DFT results

3C-carborundum (#216), platinum-on-silicon substitution, 3C polytype, charge -1, spin 3/2, about Td symmetry by r2SCAN on HSE06 geometries => net spin on all the C atoms 1.57 electrons, net spin on all the Pt atoms 0.80 electrons, net spin on all the Si atoms 0.63 electrons